We ran GGA-PBEsol on Si substituting for Al (site 4 of 4) in TiTaAl4 in Amm2 (1 in 24) and found that its lattice parameter a is 3.951 Å, its b-axis lattice constant is 3.885 Å, its c-axis lattice parameter is 12.19 Å, its doped-site bond distance d_avg, averaged over the 12 nearest neighbours is 2.812 Å and its volume change per atom is -0.475 %.
When a Nb2AsP(010) slab in Imm2, #44 (slab thickness = 3.4 Å) is calculated with GGA-PBEsol, the electron affinity (EA) is 4.86 eV.
When a Be3ZnS2Te2(11-20) slab in R3m, #160 (slab thickness = 5.8 Å) is calculated with GGA-PBE, the VBM depth below vacuum is 5.63 eV.
We ran GGA-PBEsol on FeCoP (iron cobalt phosphide) in P-62m, #189 (remark: doubtful: the average over energy may be far from the value at the Fermi level itself, and can even change the other way) and found that its DOS within ~0.4 eV of EF is 0.669 states/eV per atom and its spin polarisation near the Fermi level is -53.50 %.
We ran optB88-vdW on Zn2SeTe in R3m, #160 and found that its computed largest energy gap near the Fermi level is 0.469 eV and its computed gap between the highest occupied and lowest unoccupied levels is 0.469 eV. In experiments on ZnSe0.5Te0.5 (alloy, F-43m), the band gap is 2.3 eV.
When AlCu intermetallic in P4/mmm, #123 is calculated with GGA-PBEsol, the ρ × λ parallel to the c axis is 6.007 10⁻¹⁶ Ω m².
When Al4PSbAs2 in I-4, #82 is calculated with MACE-MPA-0 (machine-learned potential), the B0 is 77 GPa.
We ran GGA-PBE on the (100) surface of HfTiN in Cmmm (7.0 Å film) and found that its surface energy per unit area is 2.21 J/m².